Simulation summary

| Crystal | Symmetry | Case | Theory | Result |
|---|---|---|---|---|
| Mg-Ru-Ir-Al compound MgRuIrAl | F-43m, cubic | - | PBEsol | electron-phonon resistivity at 300 K 9.3 uOhm cm |
| CdAt2 | R-3m, rhombohedral | at 1.5 gigapascals | r2SCAN+D3(BJ) | average volume per atom 36.6 Å3/atom |
| beryllium zinc telluride BeZn3Te4 | R3m, rhombohedral | - | r2SCAN | lattice parameter a 4.246 Å; c lattice constant 41.66 Å; mass per unit volume 5.481 g/cm³; average nearest-neighbour interatomic distance 2.570 Å; minimum distance from Te to its nearest neighbors 2.445 Å; distance from Te to its farthest first-shell neighbor 2.644 Å |
| Ba4As5P7 | P1 | - | LDA | electron effective mass 0.62 m0 |
| Ni-Hf compound NiHf | P21/m, monoclinic | - | BEEF-vdW | average volume per atom 16.4 Å3/atom |
| strontium osmium iridium selenide SrOsIrSe6 | P312, trigonal | - | PBEsol | softest optical mode frequency at q = 0 (negative if unstable) -43.67 cm⁻¹ |
| Nb-Ag compound Nb5Ag | P4/mmm, tetragonal | - | PBEsol | calculated energy gap 0.00 eV |
| lithium zinc gallium selenide LiZn2GaSe4 | I-42m, tetragonal | - | HISS | B0 55 GPa |
| platinum tin antimonide PtSnSb | Pmn21, orthorhombic | - | r2SCAN | mass per unit volume 10.24 g/cm³; average nearest-neighbour interatomic distance 2.672 Å; lattice parameter a 3.813 Å; b lattice parameter 5.509 Å; c lattice constant 6.726 Å; mean Pt-site bond distance (CN = 6) 2.683 Å |
| LaPtSbO6 | P312, trigonal | under biaxial strain of +0.8% in the (0001) plane | HSE12 | calculated lowest direct bandgap 4.732 eV |
| rubidium silver titanium selenide Rb2Ag2TiSe4 | C222, orthorhombic | - | PBEsol | B0 26 GPa |
| ZrOTe | P4/nmm | - | PET-OMAD-S (machine-learned potential) | softest optical mode frequency at q = 0 (negative if unstable) 66.31 cm⁻¹ |
| Zn2Hg3STe4 | Cm, monoclinic | - | HSE06 | electron effective mass 0.06 m0 |
| cesium thallium indium telluride Cs2TlInTe2 | Pm, monoclinic | periodic 2/2 multilayer | PBEsol | ΔHf -0.60 eV/atom |
| Lu-Co-Zn compound LuCoZn | Imma, orthorhombic | - | PBEsol+SOC | DOS near EF (about ±0.2 eV) 0.651 states/eV per atom |
| AlBN2 | Pmc21 | +1% biaxial strain in the (001) plane | PBEsol | average volume per atom 8.2 Å3/atom |